First-principles data

clean W(110), reaction [C4H3N]H* + HfCp(NMe2)3 → [C4H3N]Hf(C5H5)(NMe2)2* + HNMe2 (HfCp(NMe2)3 = (cyclopentadienyl)tris(dimethylamido)hafnium) at a full inhibitor layer of pyrrole (bound by pyrrole → C4H4N* + ½ H2; 4.7 per nm²), 1.48 nm² cell, gas at 10 Pa
functional: transition-state theory on optB88-vdW//r²SCAN+rVV10
remark: not checked against measurements; an unconfirmed saddle; with estimated vibrations
log10 of the net rate per site in s⁻¹, ignoring competing reactions (150 °C): -8.4
log10 of the net rate per site in s⁻¹, ignoring competing reactions (250 °C): -8.1
log10 of the net rate per site in s⁻¹, ignoring competing reactions (350 °C): -7.9

OH-terminated amorphous HfO₂ (6.7 OH nm⁻²), reaction O-H* + Ru(EtCp)2 → O-Ru(EtCp)* + EtCpH (Ru(EtCp)2 = bis(ethylcyclopentadienyl)ruthenium) at a full inhibitor layer of butanethiol (bound by BuSH + OH* → C4H9S* + H2O; 3.3 per nm²), 1.19 nm² cell, gas at 10 Pa
functional: transition-state theory on r²SCAN+rVV10
remark: not checked against measurements; from a constrained structure, not a true saddle; one patch of a glass that a learned potential made; the separated products may be too high; with estimated vibrations
log10 of the net rate per site in s⁻¹, ignoring competing reactions (150 °C): -13.1
log10 of the net rate per site in s⁻¹, ignoring competing reactions (250 °C): -10.9
log10 of the net rate per site in s⁻¹, ignoring competing reactions (350 °C): -9.5